Computed values

Formula & Symmetry & Theory & Remark & Result \\
\hline
Ni(111) (Fm-3m)/Ni3Si(111) (Pm-3m) stack & - & r2SCAN+rVV10 & - & work of separation 4.80 J m-2; shortest interatomic distance across the interface 2.43 Å; contact potential -0.176 eV \\
RbF(100) (Fm-3m) on top of CuInSe2(110) (I-42d) & - & r2SCAN+rVV10 with HSE06 band edges & - & VBO (RbF − CuInSe2) -3.41 eV; CBO (RbF − CuInSe2) 3.59 eV \\
Lu5Ge3 & P63/mcm & r²SCAN & - & work of adhesion on sapphire(0001) (r2SCAN) 2.32 J m-2; W_ad/W_coh on α-Al2O3(0001) (r2SCAN) 0.85 \\
Mo(100) (Im-3m)/CuFeO2(01-12) (R-3m) stack & - & r2SCAN+rVV10 & this method failed a lab check: work of separation & work of separation 3.39 J m-2 \\